non-crystalline SiNaO<sub>x</sub> (Si:Na = 76:24) by r2SCAN+rVV10 (remark: a learned potential made the glass) -> mass density 2.319 g/cm³, modulus of elasticity 59.9 GPa, mean cationic coordination number ⟨CN⟩ 4.25, mean bond length ⟨d⟩ 1.850 Å, energy of formation ΔE<sub>f</sub> -2.87 eV/atom
non-crystalline Ta<sub>0.5</sub>Lu<sub>0.33</sub>Hf<sub>0.17</sub>O<sub>x</sub> by r2SCAN with HSE06's shift (remark: a learned potential made the glass) -> calculated optical band gap (Tauc) 4.84 eV, refractive index n at λ = 633 nm 2.067
non-crystalline Y<sub>0.51</sub>Hf<sub>0.38</sub>Ta<sub>0.11</sub>O<sub>x</sub> by r2SCAN+rVV10 (remark: a learned potential made the glass) -> mass density 7.134 g/cm³, modulus of elasticity 120 GPa, mean cationic coordination number ⟨CN⟩ 6.32, mean bond length ⟨d⟩ 2.194 Å, energy of formation ΔE<sub>f</sub> -3.72 eV/atom
non-crystalline Ge–Te–Se (37 at.% Ge, 26 at.% Te and 37 at.% Se) by r2SCAN meta-GGA (remark: a learned potential made the glass) -> low-frequency dielectric constant 15.3
non-crystalline Hf<sub>0.71</sub>Al<sub>0.22</sub>Mg<sub>0.07</sub>O<sub>x</sub> by r2SCAN+rVV10 (remark: a learned potential made the glass) -> mass density 8.064 g/cm³, modulus of elasticity 153 GPa, mean cationic coordination number ⟨CN⟩ 5.98, mean bond length ⟨d⟩ 2.054 Å, energy of formation ΔE<sub>f</sub> -3.59 eV/atom
amorphous Al71Ba19Hf10 oxide by r2SCAN+rVV10 (remark: a learned potential made the glass) -> mass density 4.324 g/cm³, modulus of elasticity 101 GPa, mean cationic coordination number ⟨CN⟩ 5.10, mean bond length ⟨d⟩ 2.120 Å, energy of formation ΔE<sub>f</sub> -3.30 eV/atom
amorphous Si94Al6 oxynitride with 9% N by a learned potential -> mass density 2.322 g/cm³, total atomic number density 69.76 atoms/nm³, mean cationic coordination number 3.993
non-crystalline Sb–Se (26 at.% Sb and 74 at.% Se) by r2SCAN+rVV10 (remark: a learned potential made the glass) -> mass density 4.957 g/cm³, modulus of elasticity 18.0 GPa, energy of formation ΔE<sub>f</sub> -0.0745 eV/atom